When Rh on Si's site at the 90° Shockley partial in Si [Fd-3m] (Burgers vector 1/6⟨112⟩, line along ⟨110⟩, glide plane (111), core structure: glide set, with the single-period reconstruction, one defect per 15.4 Å of line) is calculated with r²SCAN (remark: not checked against measurements), the (0/-1) transition level above the bulk valence band maximum for the defect at the dislocation core is 0.19 eV, the (+1/0) transition level above the bulk valence band maximum for the defect in bulk material is 0.43 eV and the (0/-1) transition level above the bulk valence band maximum for the defect in bulk material is 0.72 eV.

When an O atom (bonded to 2 In and 2 Zn; to 2 In and 1 Zn without the defect; 3.08 Å from the defect) at an O vacancy (charge 0; the missing O was bonded to 1 In, 1 Ga and 2 Zn; nearest metals Ga at 1.6 Å, In at 1.6 Å, Zn at 2.7 Å, Zn at 2.9 Å and Ga at 3.1 Å) in amorphous multicomponent oxide with In, Ga and Zn cations in a mole ratio of 1:1:2 is calculated with HSE06 on r2SCAN geometries (remark: such values missed their lab check; a learned potential made the glass), the ¹⁷O QCC (C_Q) is -3.10 MHz.

We ran r2SCAN+rVV10 on the reaction AlMe3 → AlMe2* + Me* (dissociative adsorption) on bare Cu2O(111) (1.24 nm² surface cell) (remark: includes a rearrangement of the surface; the reference surface relaxed to a lower form) and found that its ZPE correction to E_ads (before reaction) is 0.00 eV.

When an extra Rh atom in amorphous SiOₓ with x = 1.5 (charge state q = 0, lowest-energy site per supercell, averaged over supercells) is calculated with r²SCAN (remark: this method missed its lab check; the glass is a bond-switching model), the separation of the rhodium atom from its closest neighbor is 2.16 Å.

When the Mg–Si complex (Mg_Si–Si_N) in β-silicon nitride (charge 0, spin 1/2, on the N site with 3 Si at a mean 1.73 Å, about Cs symmetry, nucleus: Si with 3 N at 1.74 to 1.77 Å and 1 Mg at 2.45 Å, 3.11 Å from the atom with the most spin) is calculated with r2SCAN on HSE06 geometries, the atomic spin population (Voronoi partitioning) is 0.259 electrons.

We ran r2SCAN+rVV10 on P [Cmce] (black-phosphorus-type structure, axes a < c < b, in shear on (010) along [101], other stresses relaxed) (remark: not checked against measurements) and found that its engineering shear strain γ at the ideal shear strength is 14 %.

We ran HISS on interstitial O near the interface of amorphous HfO2 on amorphous Al2O3 (1.8 Å into the amorphous HfO2 from interface 1, bonded to 2 Al + 1 O at charge +2, bonded to 4 Al at charge -2) (remark: one site in one model; the defect moves or rebonds away from this site; not converged with the cell's size; its depth differs with its charge; the same calculation in HSE06 missed its lab check) and found that its E_t − E_v (0/-2), a-HfO2 is 2.35 eV.

We ran r2SCAN molecular dynamics on the recoil ejection of Hf from the surface of hydroxylated monoclinic HfO2(-111), with 2.3 terminal OH and 2.3 bridging OH per nm² (kick along the outward normal to the Hf atom, which has 6 Hf-O bonds to the surface and lies 2.28 Å below the highest atom, 1.31 nm² cell at 0 K, one trajectory after a recoil of 22.24 eV, the departing fragment being the kicked atoms with any ligands that hung on them, less any that have broken away) (remark: may be off, as the trajectory didn't conserve energy well) and found that its magnetization inside the outgoing fragment's atomic spheres at 109.3 fs is 0.00 μB, its magnetization inside the outgoing fragment's atomic spheres at 136.3 fs is 0.00 μB, its magnetization inside the outgoing fragment's atomic spheres at 167.8 fs is 0.00 μB, its magnetization inside the outgoing fragment's atomic spheres at 200.17 fs is 0.00 μB, its magnetization inside the outgoing fragment's atomic spheres at 234.15 fs is 0.00 μB and its magnetization inside the outgoing fragment's atomic spheres at 273.15 fs is 0.00 μB.

We ran HSE06 ΔSCF on r2SCAN+rVV10 geometries on a C atom (bonded to 3 H and C) of intact adsorbed EtI on ZrO2(-111) (monoclinic, hydroxylated, bridging OH at 4.5 nm⁻²) (at a coverage of 0.75/nm²) (remark: not checked against measurements) and found that its core-level C 1s binding-energy shift (relative to C bonded to 3 H and C in gaseous EtI) is -0.80 eV.

When silicon diffusing along a symmetric Σ3 (112)[1-10] tilt boundary in FCC rhodium is calculated with r²SCAN (remark: this method missed its lab check), the E_segr vs the solute in its ground-state site in bulk Rh (<0 = bound) is -0.41 eV.

When an H atom (neighbours Ga at 1.54 Å (which has 3 O); nearest O at 2.56 and 2.64 Å) at interstitial H (charge -1; as H on metal; nearest metals Ga at 1.5 Å, Ga at 3.0 Å, Ga at 3.0 Å, Ga at 3.2 Å and Ga at 3.3 Å) in In-Ga-O in the amorphous phase (In:Ga at. ratio 1:5) is calculated with LAK on r2SCAN geometries (remark: such values missed their lab check, which had only other elements; a learned potential made the glass; usually not the lowest form at this charge), the ²H quadrupole coupling C_Q (eQV_zz/h) is 0.083 MHz and the asymmetry parameter η of the electric field gradient tensor is 0.02.

When gaseous TaFCl4 (name: tetrachlorofluorotantalum) is calculated with binary-encounter-Bethe (BEB) theory on G0W0 levels//ωB97X-D3(BJ) (remark: not checked against measurements), the electron-impact TICS at 12 eV is 0.0553 Å², the electron-impact TICS at 15 eV is 1.76 Å², the electron-impact TICS at 20 eV is 6.16 Å², the electron-impact TICS at 30 eV is 12.1 Å², the electron-impact TICS at 50 eV is 17.0 Å² and the electron-impact TICS at 70 eV is 18.1 Å².

When an O atom (bonded to 1 In and 3 Zn; 3.43 Å from the defect) at interstitial H (charge +1; as a hydroxyl; nearest metals Zn at 2.5 Å, Zn at 2.5 Å, In at 2.6 Å, Zn at 2.9 Å and Zn at 2.9 Å) in amorphous In-Zn oxide (In:Zn = 1:1) is calculated with r²SCAN (remark: not checked against measurements; a learned potential made the glass; without the cell's charged background, about 0.2 eV higher per unit of positive charge; with the core hole its sign may differ), the ΔE_B(O 1s, initial state) with respect to the pristine-film O average is -0.38 eV and the O 1s BE shift (initial state only, same atom, defective minus pristine) is 0.03 eV.

We ran r²SCAN on an O atom (bonded to 4 Zn; 3.41 Å from the defect) at an O vacancy (charge 0; the missing O was bonded to 1 In and 3 Zn; nearest metals Zn at 1.6 Å, Zn at 1.8 Å, Zn at 1.8 Å, In at 2.6 Å and Zn at 3.1 Å) in amorphous In-Zn oxide (In:Zn = 1:3) (remark: such values missed their lab check; a learned potential made the glass) and found that its ¹⁷O QCC (C_Q) is -2.09 MHz and its asymmetry parameter η of the electric field gradient tensor is 0.41.

We ran GGA-PBEsol on polar orthorhombic (Pca21) Hf0.5Zr0.5O2 with La on 12.5% of the cation sites and Mo on 6.25% of the cation sites (stress-free, one quasi-random Hf13Zr13La4Mo2O64 cell) and found that its mean static relative permittivity at constant strain is 29.5, its clamped static relative permittivity along a (long axis) is 23.2, its clamped static relative permittivity along b is 33.5 and its clamped static relative permittivity along the polar axis c is 31.8.

When an O atom (bonded to 2 In and 1 Ga; 3.19 Å from the defect) at interstitial H (charge +1; as a hydroxyl; nearest metals Ga at 2.4 Å, Ga at 2.7 Å, Ga at 2.7 Å, Ga at 3.4 Å and In at 3.5 Å) in amorphous multicomponent oxide with In, Ga and Zn cations in a mole ratio of 2:3:1 is calculated with HSE06 on r2SCAN geometries (remark: such values missed their lab check; a learned potential made the glass), the ¹⁷O QCC (C_Q) is 5.54 MHz.

We ran GGA-PBEsol on Cl diffusion along the Σ19 (331)[1-10] symmetric tilt grain boundary in fcc Cu (remark: the same calculation in r2SCAN missed its lab check) and found that its E_segr vs the solute in its ground-state site in bulk Cu (<0 = bound) is -0.92 eV.

When Zr on Al's site next to interstitial H in alpha-Al2O3 [R-3c] (in its lowest form at each charge) is calculated with DD-r2SCAN (remark: not checked against measurements), the relaxation volume in charge state -1 with the Fermi level at the valence band maximum is 15.8 Å3 and the relaxation volume for q = -1, E_F at the CBM is 7.8 Å3.

We ran r2SCAN+rVV10 on rev-vdW-DF2 geometries on an ordered monolayer of the alkene C10H20 (C-H* + R-CH=CH2 → C-CH2CH2R*, R = octyl) on H-terminated diamond(111), with one H on each top C atom (surface density 3.65 molecules per nm², 1 in each cell) (remark: not checked against measurements) and found that its reaction energy per molecule relative to the uncoated surface and gas-phase molecules (negative = favorable) is -0.94 eV.

We ran DD-PBE0 on F_O in amorphous Ga-Zn oxide (Ga:Zn = 2:1) (O site, first coordination shell in the undefected structure: 3 Ga at 1.85, 1.90, 1.90 Å) (remark: a learned potential made the glass; not checked against measurements; one site in one model) and found that its Fermi level, counted upwards from the conduction band minimum, at which the ion takes two electrons and parts into a neutral O vacancy and a distant ion (charge +1) is -0.62 eV.

We ran r2SCAN ΔSCF on HSE06 geometries on an O atom (bonded to 3 Hf at 2.04 to 2.13 Å; 2.7 Å from the defect's centre; 1.7 Å into the amorphous HfO2 from the interface) at an O vacancy with added H (charge +3; 2.7 Å into the amorphous HfO2 from the interface) in a stack of amorphous HfO2 on amorphous InGaZnO4 (remark: atoms' shifts narrowly missed their lab check; one small model of the interface; includes a wider rearrangement of the stack; atoms move off their sites; the passivant doesn't stay bonded at the defect) and found that its O 1s core-level shift relative to the same atom in the defect-free structure is 0.63 eV.

When the H-decorated V_O near the interface between amorphous SiO2 and monolayer MoS2 (1.8 Å deep in a-SiO2, measured from interface 1) is calculated with r2SCAN+rVV10 (remark: one site in one model; not checked against measurements), the ΔE of passivation with a H2 molecular reference at E_F = E_midgap(1L MoS2), negative = exothermic is -0.37 eV.

We ran r²SCAN on vanadium (V, which isn't a vacancy) on Al's site in GaAl7N8 [Cm] (an ordered alloy, on the 4b site with 4 N neighbours at a mean 1.89 Å) and found that its shortest V–N bond length, q = +2 is 1.82 Å, its displacement of V from the lattice site in charge state +2 is 0.02 Å, its shortest V–N bond length, q = +1 is 1.90 Å, its displacement of V from the lattice site in charge state +1 is 0.04 Å, its shortest V–N bond length, q = 0 is 1.97 Å and its displacement of V from the lattice site in charge state 0 is 0.05 Å.

We ran BEEF-vdW on rev-vdW-DF2 geometries on an ordered monolayer of the amine C10H6F17N (R-NH2 → RNH2*, R = 1H,1H,2H,2H-perfluorodecyl) on unpassivated θ-TaN(0001), Ta-terminated (remark: not checked against measurements; the uncoated surface has a lower, rebuilt form; a small difference, which magnifies errors) and found that its grafting energy per additional molecule between grafting densities of 2.69 and 3.36 nm⁻² (negative = favourable) is -2.7 eV and its grafting energy per additional molecule between grafting densities of 3.36 and 3.84 nm⁻² (negative = favourable) is -1.4 eV.